Computed values

Calculations on the H(i)-Al(Hf) complex in HfZrO4 [Pc] (polar orthorhombic phase, Hf and Zr in alternate (001) planes, charge -2, atom: Zr with 1 H at 1.97 Å and 7 O at 2.04 to 2.39 Å, 2.0 Å from the defect) with r²SCAN yield a Bader charge of Zr (ground state) of 2.58 e and a change in the Bader charge of Zr (from the perfect crystal) of -0.09 e.